Calculated properties

| Formula | System | Theory | Remark | ¹⁷O quadrupole coupling constant (C_Q) [MHz] |
|---|---|---|---|---|
| amorphous InGaZnO4 (cooled at 3 K/ps) | O atom (bonded to 2 In and 1 Ga; 3.36 Å from the defect) (the higher in coupling of 2 such) at interstitial H (charge +1; as a hydroxyl; nearest metals Zn at 2.4 Å, Zn at 2.4 Å, In at 2.5 Å, Ga at 2.6 Å and Ga at 2.9 Å) | LAK on r2SCAN geometries | such values missed their lab check; a learned potential made the glass; includes a lasting rearrangement of the glass | 4.22 |